First-principles data

crystal & symmetry & case & method & result \\
\hline
Ni3PdB2 & Fmm2 & - & LDA & D(E) averaged from about 0.2 eV below to about 0.2 eV above EF 0.577 states/eV per atom \\
bcc antimony & - & at 1 GPa & GW (G₀W₀@PBE) & D(E) averaged from about 0.2 eV below to about 0.2 eV above EF 0.598 states/eV per atom; mean Fermi speed 14.78 10⁵ m/s \\
AlIn4N3As2 & Cm & -1% uniaxial strain along [010] & HSE & D(E) averaged from about 0.2 eV below to about 0.2 eV above EF 0.052 states/eV per atom; energy difference ΔE with respect to the unstrained lattice 0.750 meV per atom; longitudinal stress in uniaxial tension (+) or compression (−) -1.199 GPa \\
Cu4Ti3Nb2 & P-3m1 & on the lattice of Nb2Ti3Mo4 & HSE & D(E) averaged from about 0.2 eV below to about 0.2 eV above EF 0.805 states/eV per atom \\
Ti4PbZnN2 & P-6m2 & +1.6% biaxial strain in the (0001) plane & HSE & D(E) averaged from about 0.2 eV below to about 0.2 eV above EF 0.469 states/eV per atom; energy difference ΔE with respect to the unstrained lattice 6.190 meV per atom; mean in-plane normal stress in the tension-positive convention 4.364 GPa \\
Co4RuNb & F-43m & +1.5% biaxial strain in the (111) plane, other dimensions held & GGA-PBEsol & D(E) averaged from about 0.2 eV below to about 0.2 eV above EF 1.313 states/eV per atom; spin polarization around the Fermi energy -45.21 %; highest spin moment of any atom 1.438 μ_B; E_MCA (positive: easy axis, negative: easy plane) -0.014 meV per atom; Ku -0.184 MJ/m³; orbital magnetic moment of the most magnetic element 0.069 μ_B \\
Ni2In-type NiMnSi & - & at 3 GPa & LDA & D(E) averaged from about 0.2 eV below to about 0.2 eV above EF 0.821 states/eV per atom; spin polarization around the Fermi energy -30.85 %; highest spin moment of any atom 1.698 μ_B; E_MCA (positive: easy axis, negative: easy plane) 0.031 meV per atom; Ku 0.472 MJ/m³; orbital magnetic moment of the most magnetic element 0.023 μ_B \\
Al3AuZr2 & R-3m & - & GGA-PBEsol & D(E) averaged from about 0.2 eV below to about 0.2 eV above EF 0.724 states/eV per atom \\